Calculated properties

According to UppASD on a fit to orders in HSE06, quadruple perovskite Fe4Cu3NdO12 (couplings: orders-hse06, transition: Néel, kelvin: 300) has a frequency at the top of the magnon spectrum at room temperature of 14.4 THz, a linewidth of the highest spin-wave mode at room temperature of 1.3 THz and a Néel temperature TN adopted in atomistic spin dynamics (ASD) of 642 K.